Computed values

Bi₄(P₂Se₆)₃ (P-1), Se vacancy defect (VSe), Wyckoff 2i, x = 0.17, y = 0.78, z = 0.3, growth conditions giving the defect its lowest formation energy by r2SCAN+rVV10 with HSE06 band edges (remark: further charges may be stable) → formation energy for EF in the middle of the band gap 0.46 eV
PrIrP(001) (I4₁md), P-terminated, with Ir beneath by DFT (r2SCAN) → work function Φ 5.36 eV
Ba2SnTe5 (Pnma), (010) surface, ending in half a plane of SnTe over Te by r2SCAN+rVV10 → surface formation energy 0.65 J/m²
Ba3In2P4 (C2/c), In vacancy, in the growth that favours it most by r2SCAN+rVV10 with HSE06 band edges (remark: further charges may be stable) → E_f(q = +3, EF = E_VBM) 0.85 eV, E_f(q = +2, EF = E_VBM) 1.11 eV, E_f(q = +1, EF = E_VBM) 1.34 eV, E_f(q = 0, EF = E_VBM) 2.11 eV, E_f(q = -1, EF = E_VBM) 2.84 eV, E_f(q = -3, EF = E_VBM) 4.89 eV